DFT results

compound  symmetry  theory  bulk modulus [GPa]  observed
HfSnO₄  #38  r²SCAN  216  -
Pt₃Ge  #63  r²SCAN  210  -
TiPt₂Cd  #59  r²SCAN  189  -
SrYSc₂Si₂S₂  #59  r²SCAN  84  -
Si₃(BO₃)₄  #220  r²SCAN  25  -
CaFe₃Ni₂  #191  r²SCAN  110  -
rubidium tetrathiotungstate  #12  r2SCAN+rVV10  17  -
ThPd5Cd2  Pbam  r²SCAN  123  -
Sc4Cr5WO24  Cmm2  r²SCAN  20  -
La₂Ta₂O₇Cl₂  #12  r²SCAN  133  -
VSiO₄  #63  r2SCAN+U  124  -
LaSnAsO  P-3m1  r2SCAN+rVV10  67  -
CsSc3Ta2W2O16  P2/c  r²SCAN  120  -
lithium sulfate  #227  r²SCAN  84  Li2SO4 (fcc, Fm-3m): bulk modulus 19.7 GPa (single crystal, 920 K, calculated from measured elastic constants, Brillouin scattering)
Cs₆LiGa₄NbS₁₂  #5  r²SCAN  16  -
Ga₁₆BiAs₁₅  #217  r²SCAN  70  -
Ba₂Sr₂ZrW₃O₆N₆  #9  r2SCAN+rVV10  139  -
YCu₃Al₄O₁₂  #204  r²SCAN  234  -
γ-Bi₂MoO₆  -  r²SCAN  46  -
Zr₃O₃N₂  #2  PBEsol  169  -
Zr₂Ti₆N₇  #225  r²SCAN  241  -
Ba₂Ir₉Al₉  #129  r²SCAN  66  -
Li2Te2O5  P21/c  r²SCAN  25  -
V6MoTc2  C2/m  r²SCAN  234  -
CaY7Si3O16(AsO4)  P1  r²SCAN  92  -
Ni₂Th₇O₁₂  #139  r²SCAN  174  -
Li₂Bi₄I  #166  r2SCAN+rVV10  25  -
magnesium metastannate  #163  r²SCAN  137  -
InW₂N₃  #187  r2SCAN+rVV10  253  -
Li₂BiAsS₄  #4  r2SCAN+D4  25  -
Ba₂₄Ir(BO₃)₈P₇  #156  r²SCAN  48  -
Mg₁₄FeCrO₁₆  #47  r2SCAN+U  167  -